Computed values

crystal, symmetry, case, theory, remark, surface energy [J/m²]
CaH₂F₄, Fddd, "(010)-oriented surface, thickness t = 12.6 Å", LDA, doubtful: it includes the strain energy of another functional's geometry, 0.7
BaPdInSn2, I4mm, "(100) surface, 4.8 Å film", LDA, doubtful: it includes the strain energy of another functional's geometry, 0.9
ZrIrGa₂, Cmcm, "(010)-oriented surface, thickness t = 9.7 Å", r²SCAN, -, 1.7
CaLa₂Pd, Pnma, "(001)-oriented surface, thickness t = 9.6 Å", r2SCAN+rVV10+SOC, doubtful: it includes the strain energy of another functional's geometry, 0.9
Ir₂CuZn, P4mm, "(110)-oriented surface, thickness t = 3.8 Å", r²SCAN, -, 2.3
Mg₂RhAl₃, P6₃/mmc, "(101̄0)-oriented surface, thickness t = 13.6 Å", r2SCAN+SOC, -, 1.0
SrAuBi, F4̄3m, "(110)-oriented surface, thickness t = 7.5 Å", BEEF-vdW, doubtful: it includes the strain energy of another functional's geometry, 0.5
PtNi₂Cu₅, I4/mmm, "(100)-oriented surface, thickness t = 3.6 Å", EAM (force field), -, 1.9